Simulation summary

Within SCAN, Pb2Rh2O5 (space group P4/mmm) is found to have a DOS near EF (about ±0.2 eV) of 0.468 states/eV per atom, a spin polarization near the Fermi level of -70.07 % and a maximum site-projected spin moment of 0.942 μ_B.
Within PBE, IrRu2Ni (space group No. 187) is found to have a formation energy from the elements of 0.07 eV/atom.
TiHf2NbO8 (space group No. 3) (uniaxial strain ∥ [010]: +0.75%) was studied in PBEsol, where its volume per atom equals 13.0 Å³ per atom.
Within r2SCAN, TiReSi (space group No. 189) (uniaxial strain ∥ [0001]: +3%) is found to have a volume per atom of 14.5 Å³ per atom.
Within SevenNet-l3i5 (machine-learned potential), rock-salt YN is found to have a G_VRH of 106.0 GPa, an E_VRH of 258.9 GPa, a second-order elastic constant C11 of 285.4 GPa, a second-order elastic constant C12 of 90.14 GPa and a second-order elastic constant C44 of 111.9 GPa.
Within PBEsol, MnAuNiIn (space group No. 131) is found to have a volume per atom of 15.3 Å³ per atom.
Within MACE-MPA-0+D3(BJ) (machine-learned potential), BaSrZr2O6 (space group Imm2) is found to have a softest optical mode frequency at q = 0 (negative if unstable) of -34.52 cm⁻¹.
Within LDA, ZB InP is found to have a bulk modulus B0 of 70 GPa. In experiments on InP (F-43m), the bulk modulus is 71.1 GPa (zincblende, ultrasonic).